DFT results

HSE06+rVV10 on r²SCAN+rVV10 geometries predicts that one Cr atom on suspended monolayer 1H-MoS2 where the two S atoms of one column are both exchanged for O (remark: the same calculation in r2SCAN+rVV10 missed its lab check; the path crosses beside the opening) has a transition-state energy for penetration relative to the free atom of 2.07 eV and an ETS for penetration vs. adatom on the pristine sheet of 3.28 eV.
rev-vdW-DF2 on r²SCAN+rVV10 geometries predicts that isolated Sb atom on suspended pristine bilayer SiO2 (hexagonal) (remark: the same calculation in r2SCAN+rVV10 missed its lab check; the top is a crossing of two electronic states) has a transition-state energy for penetration relative to the free atom of 2.44 eV.
RPBE on r²SCAN+rVV10 geometries gives one Ti atom on free-standing monolayer 1H-MoS2 with O in place of one S of the upper face (remark: the same calculation in r2SCAN+rVV10 missed its lab check) a transition-state energy for penetration relative to the free atom of -0.12 eV and an ETS for penetration vs. adatom on the pristine sheet of 1.96 eV.
RPBE on r²SCAN+rVV10 geometries gives 1T-PtSe2 monolayer, free-standing, with one top-side Se point vacancy and one Fe atom (remark: the same calculation in r2SCAN+rVV10 missed its lab check; an electronic state is unsure) a transition-state energy for penetration relative to the free atom of -2.01 eV and an ETS for penetration vs. adatom on the pristine sheet of -0.38 eV.
RPBE on r²SCAN+rVV10 geometries predicts that 1T-PtSe2 monolayer, free-standing, with one top-side Se point vacancy and one Cu atom (remark: the same calculation in r2SCAN+rVV10 missed its lab check; the highest hop lies on one face, not in the crossing) has a transition-state energy for penetration relative to the free atom of -1.21 eV and an ETS for penetration vs. adatom on the pristine sheet of -0.01 eV.
RPBE on r²SCAN+rVV10 geometries predicts that 1T-TiS2 monolayer, free-standing, with one top-side S point vacancy and one Ti atom (remark: the same calculation in r2SCAN+rVV10 missed its lab check) has a transition-state energy for penetration relative to the free atom of -3.45 eV and an ETS for penetration vs. adatom on the pristine sheet of 1.88 eV.
r²SCAN+rVV10 predicts that one F atom on free-standing pristine monolayer h-BN (remark: r2SCAN+rVV10 missed the one such barrier measured; bonds of the sheet break open) has a transition-state energy for permeation relative to the free atom of 3.69 eV and an energy relative to ½ F2 (at the transition state for passing through) of 4.53 eV.
RPBE on rev-vdW-DF2 geometries gives one Bi atom on substrate-free monolayer 1H-TaS2 with an isolated O_S point defect in the top S sublayer (remark: the same calculation in r2SCAN+rVV10 missed its lab check) a transition-state energy for penetration relative to the free atom of 3.42 eV and an ETS for penetration vs. adatom on the pristine sheet of 4.86 eV.